Within r²SCAN, KCu$_{3}$Se$_{2}$ (potassium copper selenide) [No. 164] is found to have a net spin moment of 0.00 μB/atom. SrNi$_{2}$B$_{2}$C [No. 139] was studied in PBE, where its net spin moment equals 0.00 μB/atom. Sr$_{3}$Mn$_{5}$As$_{4}$Se$_{2}$ [No. 8] was studied in r2SCAN+rVV10, where its net spin moment equals 0.36 μB/atom. CsCu$_{2}$F$_{6}$ (cesium copper fluoride) [No. 141] was studied in PBE, where its net spin moment equals 0.00 μB/atom. Within r²SCAN, Li2Ir [P-3m1] is found to have a net spin moment of 0.00 μB/atom. Within PBE, TbCoGe$_{2}$ (terbium cobalt germanide) [No. 63] (remark: 4f moments left out) is found to have a net spin moment of 0.00 μB/atom. Within PBE, Ba2HoBiO6 [Fm-3m] (remark: 4f moments left out) is found to have a net spin moment of 0.00 μB/atom. NaV$_{2}$O$_{4}$ (sodium vanadium oxide) [No. 62] was studied in r2SCAN+U, where its net spin moment equals 0.43 μB/atom. serrabrancaite (MnPO$_{4}$·H$_{2}$O) was studied in r²SCAN, where its net spin moment equals 0.00 μB/atom. Ca$_{3}$Ir$_{4}$Sb$_{4}$ (calcium iridium antimonide) [No. 217] was studied in r²SCAN, where its net spin moment equals 0.18 μB/atom. Pt2SBr2 [I-4m2] was studied in HSE06+D3, where its net spin moment equals 0.00 μB/atom. Eu$_{2}$AlTaO$_{6}$ (europium aluminum tantalum oxide) [No. 12] was studied in PBE, where its net spin moment equals 1.40 μB/atom. Cr$_{3}$V$_{2}$O$_{10}$ (chromium vanadium oxide) [No. 8] was studied in r2SCAN+U, where its net spin moment equals 0.53 μB/atom. Within r²SCAN, ThVGe (thorium vanadium germanide) [No. 129] is found to have a net spin moment of 0.00 μB/atom. (HPOF$_{2}$)(PF$_{3}$) [No. 11] was studied in r2SCAN+rVV10, where its net spin moment equals 0.00 μB/atom. Ni2In-type Rb$_{2}$S was studied in r2SCAN+rVV10, where its net spin moment equals 0.00 μB/atom. LuCoGa$_{5}$ intermetallic [No. 123] was studied in PBEsol, where its net spin moment equals 0.00 μB/atom. Within r2SCAN+rVV10, cubic K$_{2}$TeBr$_{6}$ is found to have a net spin moment of 0.00 μB/atom. Within r²SCAN, Nb$_{2}$OsB$_{2}$ (niobium osmium boride) [No. 127] is found to have a net spin moment of 0.00 μB/atom. Ra2AuBi [Fm-3m] was studied in r2SCAN+rVV10, where its net spin moment equals 0.00 μB/atom. CuMnTeO$_{6}$ [No. 102] was studied in HSE06, where its net spin moment equals 0.22 μB/atom. Within r²SCAN, LiGdMgSn intermetallic [No. 216] is found to have a net spin moment of 0.00 μB/atom. Within r²SCAN, CuSnTa2Se4 [R3m] is found to have a net spin moment of 0.00 μB/atom. Within r²SCAN, EuB2OF6 [P1] (remark: the magnetic order is undecided) is found to have a net spin moment of 0.70 μB/atom. BaZn(CO3)2 [R-3c] was studied in r2SCANh, where its net spin moment equals 0.00 μB/atom. Within r²SCAN, Li3Ni2OsO6 [C2/m] is found to have a net spin moment of 0.00 μB/atom. GaCr$_{2}$AsO$_{8}$ [No. 44] was studied in r²SCAN, where its net spin moment equals 0.33 μB/atom. Within r2SCAN+U, TaMoCl$_{7}$ (tantalum molybdenum chloride) [No. 131] is found to have a net spin moment of 0.00 μB/atom. Within r2SCAN+U, Co2O(PO4) [P-1] is found to have a net spin moment of 0.12 μB/atom. Within r²SCAN, Ca$_{3}$AuRuO$_{6}$ (calcium gold ruthenium oxide) [No. 167] is found to have a net spin moment of 0.00 μB/atom. Within r2SCAN+rVV10, cubic perovskite CsMgCl$_{3}$ is found to have a net spin moment of 0.00 μB/atom. Within r²SCAN, SrReO$_{3}$ (strontium rhenium oxide) [No. 167] is found to have a net spin moment of 0.00 μB/atom.